Simulation summary

pair of neutral P and Cr atoms in vacuum, screened-to-unscreened ratio of the internuclear potential, for the lowest state found by scalar-relativistic r2SCAN (remark: not checked against measurements) => ratio of the interatomic potential to the unscreened nuclear Coulomb repulsion at 1.1 Å 0.00850, ratio of the interatomic potential to the unscreened nuclear Coulomb repulsion at 1.2 Å 0.00587, ratio of the interatomic potential to the unscreened nuclear Coulomb repulsion at 1.3 Å 0.00400, ratio of the interatomic potential to the unscreened nuclear Coulomb repulsion at 1.4 Å 0.00252, ratio of the interatomic potential to the unscreened nuclear Coulomb repulsion at 1.5 Å 0.00141, ratio of the interatomic potential to the unscreened nuclear Coulomb repulsion at 1.6 Å 0.000600
polar orthorhombic (Pca21) HfO2 with In on 18.8% of the cation sites and compensating vacancies on 4.69% of the O sites, stress-free, one quasi-random Hf26In6O61 cell by r2SCAN+rVV10 => mean static k value at fixed strain 23.1, static k value along the long a-axis at fixed strain 19.7, static dielectric tensor component ε_22 at constant strain 22.4, static dielectric tensor component ε_33 at fixed strain, with 3 along the polar axis c 27.2
Nb in Im-3m, Ga on Nb's site at the coherent twin boundary on (112), after sliding sideways from the ideal structure by r²SCAN => Bader charge of Ga at the site nearest the fault plane -0.84 e, shortest interatomic distance from Ga at the site adjacent to the fault plane (closest site) 2.819 angstrom, gallium Bader net charge away from the fault (bulk-like site) -0.86 e, nearest-neighbor distance of Ga far from the fault 2.862 angstrom, relaxation volume far from the fault -3.3 Å³
transition state of the gas-phase reaction HfCpCl3 + SiF(OH)(OSiH3)2 → Hf(OSiF(OSiH3)2)Cl3 + CpH, singlet path; second reactant: a molecular model of a silanol beside a fluoride; surface modeled: silica by ωB97X-D3(BJ) (remark: another of the model's groups binds in the highest saddle, which may lie too low) => absolute value of the imaginary frequency 1246 cm⁻¹, Hf–Si distance for the extra bond between the two reactants 3.56 angstrom, Mayer bond order (MBO) of the additional Hf–Si bond linking the reactants 0.13, Hf–H distance for the extra bond between the two reactants 2.37 angstrom, Mayer bond order (MBO) of the additional Hf–H bond linking the reactants 0.18, net Hirshfeld charge on the first reactant moiety 0.03 e
an isolated pair of neutral Ti and Sb atoms, lowest electronic state found, spin-unrestricted by scalar-relativistic r2SCAN => 2M_S at R = 0.25 Å 3, 2M_S at R = 0.35 Å 1, 2M_S at R = 0.4 Å 1, 2M_S at R = 0.45 Å 1, 2M_S at R = 0.5 Å 1, 2M_S at R = 0.6 Å 1
one added water molecule (whole or as two hydroxyls) in amorphous In-Zn oxide (In:Zn = 5:1), at a site beside a void where it rests at charge 0 as two hydroxyls, with O bonded to In at 2.12 Å, In at 2.12 Å, In at 2.19 Å, and O bonded to Zn at 2.13 Å, Zn at 2.15 Å, In at 2.16 Å by HISS (remark: a learned potential made the glass; not checked against measurements, and a related check on crystals missed; one site in one model) => ΔE(molecule → 2 OH) -0.60 eV
low-density amorphous InGaZnO₄ (5.24 g/cm³), O atom (neighbours Zn at 1.90 Å (which has 4 O), In at 2.08 Å (4 O), Zn at 2.16 Å (4 O), In at 2.23 Å (5 O); 3.98 Å from the defect) at an O vacancy (charge +2; the missing O was bonded to 3 In and 1 Zn; nearest metals In at 2.4 Å, In at 2.6 Å, Zn at 2.8 Å, In at 3.2 Å and Zn at 3.3 Å), broadened by 1 eV, energy scale aligned to the experimental peak of ZnO by LAK with a full core hole on r2SCAN geometries (remark: such values missed their lab check; a learned potential made the glass; includes a lasting rearrangement of the glass) => O K-edge onset energy (σ = 0.25 Mb) 531.44 eV, center of mass of the O K-edge XAS spectrum between 528 and 548 eV 538.21 eV, oxygen K-edge absorption peak energy (1st of 3 peaks) 533.3 eV, O K-edge XAS peak position (peak 2 of 3) 537.0 eV, O K-edge absorption peak energy (3rd of 3 peaks) 544.3 eV
an isolated pair of neutral Xe atoms, lowest electronic state found, spin-unrestricted by scalar-relativistic LDA (remark: unlike r2SCAN's) => 2M_S at R = 0.6 Å 4, 2M_S at R = 0.8 Å 4, 2M_S at R = 1.6 Å 0.00
CH₃Cl(ads) on Mo(321) by RPBE//rev-vdW-DF2 (remark: the same calculation in rev-vdW-DF2 missed its lab check on binding energies) => G_ads (harmonic), 10 Pa, 200 °C 0.84 eV, G_ads (harmonic), 10 Pa, 300 °C 1.06 eV, G_ads (harmonic), 10 Pa, 400 °C 1.28 eV
freestanding monolayer 2H-MoS₂ with CH₃ at the S site by HSE (remark: the same atoms are lower as another defect; not checked against measurements) => formation energy when neutral (from graphite, H2 gas and α-S) 3.00 eV
bare GaAs(110), C atom (in C2H5; bonded to 3 H and C) of reacted ZnEt2 (split into C2H5Zn (on As) and C2H5 (on Ga)), coverage 0.74 per nm² by r2SCAN on r2SCAN+rVV10 geometries (remark: other products may be lower) => initial-state Bader charge of C (no core hole) 0.05 e, Bader charge on C in the core-hole state, including the charge of the hole -1.10 e, increase in the adsorbate's Bader electron population with the core hole (an overestimate of the charge transfer) 0.23
α-cristobalite SiO₂(101) slab terminated by 4.9 single Si–OH groups per nm² of surface, etch step (*O)3SnF + H2O(g) → (*O)2SnF(OH)···*OH (H2O adding across the Sn-O back bond; Sn in place of the reacting Si atom), cell area 1.63 nm² by r2SCAN+rVV10 (remark: not checked against measurements) => E_ads of the reactant (negative if bound) -1.05 eV, E_rxn (product minus isolated reactants) -0.72 eV, relative energy of the product at the best site found (separated reactants as zero) -0.77 eV
monoclinic β-Ga₂O₃ (C2/m) with 1.67% of the Ga atoms replaced by Hf (6.3×10²⁰ cm⁻³), charge-neutral periodic doping, site bonded to 6 oxygen atoms, cell fixed to the undoped r2SCAN lattice, no spin-orbit interaction by LAK on r2SCAN geometries (remark: the same calculation in HSE06 missed its lab check) => calculated ΔE_g on doping (host-like band edges) 0.047 eV
zirconium(III) nitride in Fm-3m, Cu diffusion by exchange with a vacancy, N-substitutional, in a pair with V_N, rich limits at Δμ_i = 0 or zero vacancy formation energy, whichever is reached first, without other compounds by PBEsol on r2SCAN geometries (remark: the same calculation in r2SCAN missed its lab check; diffusion in real samples may be far faster) => E_a for diffusion, equilibrium c_v, Zr-rich 2.98 eV, E_a for diffusion, equilibrium c_v, N-rich 5.95 eV
Sn interstitial in hydrogenated amorphous silicon nitride (a-SiN:H, 20 at.% H), q = +1 e, Fermi level in mid-gap, arithmetic mean over the global-minimum sites of the cells by HSE06 on r2SCAN geometries (remark: not checked against measurements; the glass is a bond-switching model; the guest binds to a flaw of the glass in some cells) => solution energy relative to an isolated Sn atom -0.66 eV
a 4-atom Ru cluster on bare IrO2(110), lowest form found, unreacted with the surface by RPBE (remark: the same calculation in r2SCAN+rVV10 missed its lab check; the thin slab distorts) => E_f/atom, referenced to the bulk metal 1.35 eV, E_b/n relative to isolated gas-phase atoms (positive = bound) 4.63 eV, E_2 + E_2 − E_N (adsorbed clusters, N the total number of atoms) 1.29 eV